Calculated properties

Ni6InSn (P4/mmm), neutral Ni vacancy (next to 4 In and 8 Ni), 32-atom cell by r²SCAN (remark: doubtful) => net spin moment of the cell 4.301 μB
In₄P₂AsSb (P3m1), neutral Sb_{In} defect (next to 1 As and 3 Sb), calculated in a cell of 32 atoms by r²SCAN => mean outward shift of the defect site's first shell of neighbours 0.099 Å, largest shift of a host atom 0.439 Å
Ca2NiTe4O10Cl2 (P-1), Bi substituting for Te (4-fold site), 1 in 8 by HSE06 => substitution energy 1.05 eV
Ca₃Pt₂In₃ intermetallic (P31m), Pd_{Pt} defect, substituted fraction x = 1/6 by r²SCAN => density of states within about 0.4 eV of the Fermi level 0.514 states/eV per atom
MnCoGe (manganese cobalt germanide) (P6₃/mmc), W_{Ge} defect, substituted fraction x = 1/12 by PBEsol => substitution energy 1.53 eV
SrBiO₃ (strontium bismuth oxide) (R3̄) by MACE-MPA-0 (machine-learned potential) => formation energy -1.98 eV/atom
ZnInF₅ (zinc indium fluoride) (C2/c), neutral V_{F} defect (site 2 of 3), calculated in a cell of 28 atoms by HSE06 => calculated widest gap near the Fermi level 4.706 eV, calculated gap between filled and empty levels 0.000 eV
Zr₃TaSe₇Te (Cm) by HSE06+D3(BJ) => density of states within about 0.4 eV of the Fermi level 0.255 states/eV per atom
LaInAl (P-6m2), (11-20) surface, 4.8 Å film by PBEsol => surface energy 1.16 J/m2
InCrO3 (Pnma), (001) surface, 5.2 Å film by HSE06 (remark: not the ground state) => ionization energy 6.33 eV
TaMo₂Si₂C₅ (P3m1) by r²SCAN => lattice constant a 3.160 Å, lattice constant c 13.99 Å
Cd4FeOSe4 (I-4) by r²SCAN+rVV10 => net magnetic moment 0.40 μB/atom
Na₃Sr₃Sb₂Bi(101̄0) (P6̄2m), slab thickness = 14.2 Å by HSE06 => ionization energy 3.02 eV
Pd₄Pt₄In intermetallic (I4/mmm) by HISS => calculated band gap 0.00 eV
Rb₂MnCl₄ (rubidium manganese chloride) (I4/mmm), Br_{Cl} defect (next to 1 Mn), substituted fraction x = 1/16 by HSE06 => substitution energy 0.33 eV
BaCuSn intermetallic (C2/m) by rMS-RPBEl => calculated band gap 0.00 eV